Simulation summary

Q: What does r²SCAN+rVV10 give for the reaction 1/2 Br2(g) → Br(surface) on Si(100) slab with Br surface coverage of 8.5 atoms per square nanometre, built from the bare p(2×2) surface with buckled dimers (surface area of 1.18 nm² per cell) (remark: this method missed its lab check on metals; a rebuilt layer, which a real surface needn't reach)?
A: The mean reaction energy (from zero up to this coverage) is -2.02 eV and the mean reaction energy (from 6.8 per nm² up to this coverage) is -0.23 eV.

Task: estimate the r²SCAN+rVV10 result for the reaction OH(surface) + 1/2 Cl2(g) → Cl(surface) + 1/2 O2(g) + 1/2 H2(g) on hydroxylated monoclinic HfO2(-111), with 2.3 terminal OH and 2.3 bridging OH per nm², after replacing 0.8 OH per nm² by Cl (1.31 nm² cell) (remark: not checked against measurements).
Answer: mean reaction energy (from zero up to this coverage) 0.96 eV